{"formula": "ordered Sn₀.₅Si₀.₅O₂", "sg": "No. 216", "case": "in the TiSiO₄ lattice", "xc": "PBEsol", "static k value": 4.9}
{"formula": "HfZrO4", "sg": "P21/c", "xc": "PBEsol", "static k value": 30.8, "measured": "Hf0.5Zr0.5O2 (alloy, Pca21): static permittivity 33.66 (at 100 kHz, 12 nm ALD ferroelectric film between TiN electrodes, annealed at 500 °C, from butterfly-shaped voltage sweep, capacitance-voltage)"}
{"formula": "delafossite CuRhO2", "sg": "R-3m", "xc": "PBEsol", "remark": "doubtful", "static k value": 13.4}
{"formula": "MgZnO2", "sg": "R3m", "case": "at 8 GPa", "xc": "PBEsol", "static k value": 6.9}
{"formula": "Al2S3", "sg": "R-3c", "case": "+3% biaxial strain in the (0001) plane, other dimensions held", "xc": "PBE", "static k value": 18.7}
{"formula": "LiNbO3-type lithium tantalate", "xc": "PBEsol", "static k value": 40.6, "measured": "static permittivity 43 (trigonal, single crystal)"}
{"formula": "lanthanum copper oxysulfide", "sg": "No. 129", "xc": "PBE", "remark": "doubtful", "static k value": 24.1}
{"formula": "ZnMg₂O₃", "sg": "No. 139", "case": "(001) plane strained biaxially by +1.5%", "xc": "PBEsol", "static k value": 15.6}
{"formula": "ZnSe", "sg": "F-43m", "case": "on the lattice of ZnS", "xc": "PBEsol", "static k value": 8.8, "measured": "unstrained ZnSe (phase not stated): static permittivity 9.1 (single crystal, low frequency, cubic)"}
{"formula": "yttrium orthoaluminate", "sg": "No. 140", "xc": "PBEsol", "static k value": 29.0, "measured": "YAlO3 (orthorhombic, Pnma): static permittivity 16 (at 1 MHz)"}
{"formula": "Cd₂Mg₂SeTe₃", "sg": "No. 5", "xc": "PBEsol", "static k value": 9.5}
{"formula": "Li2NbBiO6", "sg": "R3", "xc": "PBE", "static k value": 22.8}
{"formula": "ScGaO₃", "sg": "No. 161", "case": "in the GaAlO₃ lattice", "xc": "PBEsol", "static k value": 12.5}
{"formula": "calcium sulfate", "sg": "No. 216", "case": "ε = +2% along [111], all other strain components zero", "xc": "RPBE", "static k value": 3.7, "measured": "unstrained CaSO4 (Cmcm): static permittivity 5.6"}
{"formula": "Cs2AgInCl6 double perovskite", "sg": "Fm-3m", "case": "at 1 GPa", "xc": "PBE", "remark": "doubtful", "static k value": 9.8}
{"formula": "anatase-type zirconia", "sg": "No. 141", "case": "-3% equibiaxial strain in (110), other strain components zero", "xc": "PBEsol", "static k value": 14.0, "measured": "ZrO2 (phase not stated): static permittivity 25 (gate dielectric)"}
{"formula": "ordered Cs₀.₅K₀.₅Cl", "sg": "No. 166", "case": "(0001) plane strained biaxially by +1%", "xc": "PBEsol", "static k value": 5.8}
{"formula": "quartz (silica)", "sg": "No. 154", "case": "(0001) plane strained biaxially by -2.4%", "xc": "PBE", "static k value": 4.7, "measured": "unstrained SiO2 (quartz, P3121): static permittivity 4.5 (at 1.8 GHz)"}
{"formula": "cubic perovskite rubidium magnesium fluoride", "sg": "No. 221", "xc": "PBE", "static k value": 6.7}
{"formula": "GaInB₂N₄", "sg": "No. 111", "xc": "PBE", "static k value": 14.7}
{"formula": "In₃GaZn₂O₈", "sg": "No. 166", "xc": "PBEsol", "static k value": 11.8}
{"formula": "Ga₂BP₃", "sg": "No. 9", "xc": "LDA", "static k value": 12.3}
{"formula": "SrKCO₃F", "sg": "No. 187", "case": "+1.5% axial strain in the [0001] direction", "xc": "PBE", "static k value": 11.5}
{"formula": "Sn4Se5S3", "sg": "Cm", "xc": "PBE+D3(BJ)", "remark": "doubtful", "static k value": 19.2}